[hybrid DFT (HSE06)] tetragonal La₃AuIn₂ (space group P4/mmm): calculated E_gap = 0.00 eV